Computed values

* gaseous SH(NEtMe), name: (ethylmethylamido)hydridosulfur: ωB97X-D3(BJ) zero-point energy 3.293 eV
* clean (001) surface of C54-TiSi₂, reaction Mo(MeCp)(CO)2(NO) → O* + C8H7MoNO2* (Mo(MeCp)(CO)2(NO) = dicarbonyl(methylcyclopentadienyl)(nitrosyl)molybdenum), in-plane cell area 1.57 nm², pressure of the gas 10 Pa: transition-state theory on optB88-vdW//r²SCAN+rVV10 (remark: r2SCAN+rVV10 missed its lab check on sticking probabilities; other bonds change too; the adsorbed molecule has a nearly broken bond; the slab has a lower form) Ea(from adsorbed state, 250 °C) in the Arrhenius rate law 0.07 eV, log k (base 10, k in s⁻¹) for the surface reaction from the adsorbed state at 250 °C 12.2
* amorphous In-Ga-Zn oxide (In:Ga:Zn = 3:1:1), O atom (neighbours In at 2.12 Å (which has 4 O), In at 2.21 Å (6 O), In at 2.26 Å (5 O), In at 2.27 Å (6 O); 2.7 Å from the defect) at an O vacancy holding one H (charge 0; as H on metal; the missing O was bonded to 3 In; nearest metals In at 2.0 Å, In at 2.1 Å, In at 2.1 Å, Ga at 3.5 Å and In at 3.8 Å): HSE06 on r²SCAN geometries (remark: a learned potential made the glass; it may ionize in a larger cell; this form is never the stable one in HSE06) s-projected atomic spin population (PAW sphere) 0.007 electrons, p component of the local spin magnetization in the PAW sphere 0.050 electrons
* magnesium aluminum oxide spinel (space group Fd3̄m, no. 227), B-for-O substitution: r²SCAN with HSE06 band edges (remark: a charge may not be stable; an unsure finite-size correction; the host's gap may be too narrow) (2−/3−) charge transition level above the VBM 7.05 eV, (2−/3−) charge transition level below the CBM 0.13 eV
* wurtzite AlN co-doped with Li (4.17% of cation sites) and Ti (8.33% of cation sites), fully relaxed, one Al₄₂Ti₄Li₂N₄₈ SQS, uniform switching through the layered hexagonal (P6_3/mmc) structure: DFT (PBEsol) (remark: not checked against measurements) ferroelectric switching energy barrier 121.1 meV per formula unit, ΔE between final and initial polarization states, E_final − E_initial, with dopants kept on their original sites -4.9 meV per formula unit, Psp (half the switching charge along c) 129.8 μC cm⁻²
* amorphous multicomponent oxide with In, Ga and Zn cations in a mole ratio of 2:3:1, In atom (bonded to 5 O; to 6 O without the defect; 2.53 Å from the defect) at an O vacancy (charge 0; the missing O was bonded to 2 In, 1 Ga and 1 Zn; nearest metals Ga at 1.6 Å, In at 1.7 Å, Zn at 2.1 Å, In at 2.5 Å and In at 3.5 Å): LAK on r²SCAN geometries (remark: such values missed their lab check, which had only other elements; a learned potential made the glass) C_Q(¹¹⁵In) -319 MHz
* the gas-phase dissociative electron attachment e⁻ + Ru(NH2)3 → Ru(NH2)2⁻ + NH2: ωB97M-V//ωB97X-D3(BJ) (remark: not checked against measurements; a structure keeps a stray imaginary mode) Eth (thermochemical, 0 K) 2.08 eV
* gaseous NbOCl3, name: trichlorooxoniobium: r²SCAN-D4//ωB97X-D3(BJ) (remark: not checked against measurements) VIE 11.41 eV, adiabatic ionization energy 11.31 eV, EA_vert 1.43 eV, adiabatic electron affinity EA_ad 2.00 eV, E(neutral) − E(anion) at the anion's equilibrium geometry 2.41 eV
* hydroxyl-terminated wurtzite ZnO(0001) with bridging OH at a surface density of 5.6 nm⁻², surface Zn atom (bonded to 3 O, and to Cl of the adsorbate; 1.3 Å below the adsorbate-free surface's top heavy atom) beside intact adsorbed MoO2Cl2, surface coverage 0.92 nm⁻²: r²SCAN on r²SCAN+rVV10 geometries (remark: the slab has an unscreened polarization field; partly dissociated, with a bond stretched by over 18%; a bond of the surface opens) Zn Bader charge (ground state) 1.25 e, final-state Bader charge of Zn, including the core-hole charge 1.83 e
* •C≡Si3 defect near the interface of SiO₂ on polar-face 4H-SiC in model 4, 0.8 Å into the 4H-SiC from interface 2, the C face, (000-1), of 4H-SiC against SiO2, total charge 0, reaction: C• + H2 → C-H + H: HISS (remark: one path at one site in one model; the same calculation in HSE06 missed its lab check) energy of the reaction-path starting point relative to the neutral dangling bond and H₂ at infinite separation 0.65 eV, ETS − E(DB⁰) − E(H₂, gas) 0.85 eV, reaction energy referenced to isolated reactants, with the products fully separated 0.12 eV
* dissociative electron ionisation of isolated IrF(NH₂) (products: IrF, NH₂⁺, 2 e⁻): CCSD(T)//ωB97X-D3(BJ) (remark: not checked against measurements; includes a large, rough spin-orbit shift; a ground state's spin is unsure) Eth (thermochemical, 0 K) 14.96 eV
* Ru(0001), with a full layer of H in fcc hollows, O atom (in C2H2F3O2; bonded to C, and to 3 Ru of the surface) of reacted CF3COOH (turned into C2H2F3O2 (with H from the slab, on Ru)), coverage 0.99 per nm²: r²SCAN+rVV10 (remark: other products may be lower) O-C bond distance 1.41 Å, smallest r(O–Ru) to a substrate atom 2.15 Å, maximum bond length r_max(O–Ru_surf) 2.19 Å, vertical distance above the highest heavy atom of the adsorbate-free surface 1.6 Å